Compound & Symmetry & Method & Electron effective mass [m_e] & experimental value \\
\hline
monoclinic CaCu$_{2}$F$_{6}$ & C2/m, #12 & r2SCAN meta-GGA & 46.00 & - \\
hexagonal NaBrF$_{2}$ & P6$_{3}$/mmc, #194 & r2SCAN meta-GGA & 0.87 & - \\
monoclinic Cd$_{3}$AsI$_{2}$Br & Pm, #6 & r2SCAN+rVV10 & 0.18 & - \\
CsTl2BiBr6 & R3 & r2SCAN+rVV10 & 2.40 & - \\
triclinic Mn$_{7}$(PO$_{4}$)$_{6}$ & P$\bar{1}$, #2 & r2SCAN+U & 2.20 & - \\
rhombohedral TlAg$_{2}$MoCl$_{6}$ & R$\bar{3}$, #148 & r2SCAN+U+rVV10 & 2.70 & - \\
monoclinic ZnV$_{3}$O$_{8}$ & Cm, #8 & r2SCAN+U & 4.60 & - \\
OsBr2F2 & Cmmm & r2SCAN+rVV10 & 4.40 & - \\
Ca2ZnSi2O7 & P-421m & r2SCAN meta-GGA & 0.49 & - \\
vaterite CaCO$_{3}$ (Ama2 model) & - & r2SCAN meta-GGA & 2.00 & - \\
monoclinic Li$_{4}$Mn$_{3}$V(PO$_{4}$)$_{4}$ & Pm, #6 & r2SCAN+U & 0.56 & - \\
orthorhombic Na$_{2}$ZnBr$_{4}$ & Pnma, #62 & r2SCAN+rVV10 & 0.39 & - \\
triclinic C$_{30}$H$_{34}$ & P$\bar{1}$, #2 & r2SCAN+rVV10 & 2.70 & - \\
Cd3AsIBr2 & Pm & r2SCAN+rVV10 & 0.18 & - \\
rhombohedral Ba$_{2}$Sr(AsO$_{4}$)$_{2}$ & R$\bar{3}$m, #166 & r2SCAN meta-GGA & 0.44 & - \\
Cu(NH3)2Br & C2/c & r2SCAN+rVV10 & 0.51 & - \\
monoclinic C$_{8}$H$_{10}$N$_{16}$O$_{5}$ & C2/c, #15 & r2SCAN+rVV10 & 6.90 & - \\
triclinic MnCl$_{3}$ & P$\bar{1}$, #2 & r2SCAN+U+rVV10 & 6.20 & - \\
monoclinic LaAuO$_{3}$ & P2$_{1}$/m, #11 & r2SCAN meta-GGA & 2.80 & - \\
cubic IrSb$_{3}$ & Im$\bar{3}$, #204 & r2SCAN meta-GGA & 0.16 & electron mass = 1.51 m_e \\
trigonal NaAgTiCl$_{6}$ & P312, #149 & r2SCAN+rVV10 & 5.90 & - \\
Tl2ThCl6 & P21/c & r2SCAN+rVV10 & 6.50 & - \\
RhPTe & P213 & r2SCAN meta-GGA & 1.60 & - \\
orthorhombic Ba$_{5}$As$_{2}$O$_{2}$ & Fmmm, #69 & r2SCAN+rVV10 & 0.37 & - \\